acidic Ga–O hydrolysis (cluster: Ga(OH)F(H2O)-OGa(OH)2(H2O), model for: Ga2O3, etchant: aq. H3O⁺), 3 further explicit waters, etchant at 1 mol/L, hydrolysis / r2SCAN-D4/SMD//B3LYP-D4 (remark: this method missed its lab check; the metal has fewer neighbors than in many solids, so may react far more easily than its film; the metal may hold too few waters; ωB97M-V's barriers on metals are below measured ones; forms with a further bridge, which can be much lower, were left out) / Δ‡G at 25 °C (greatest increase from the reactants or any preceding local minimum): 39.0 kJ/mol / common logarithm of the transition-state theory (TST) rate per bond per second in 1 molar etchant at 25 °C: 6.0
splitting of the Si(OH)3-OB(OH)2 cluster (borosilicate glass model) at its Si-O linkage by F⁻ in aqueous medium, 3 further explicit waters, etchant at 1 mol/L, associative path / DLPNO-CCSD(T)/CBS//B3LYP-D4 plus ωB97M-V/SMD solvation (remark: this method missed its lab check) / Δ‡G at 25 °C (greatest increase from the reactants or any preceding local minimum): 46.4 kJ/mol / common logarithm of the transition-state theory (TST) rate per bond per second in 1 molar etchant at 25 °C: 4.7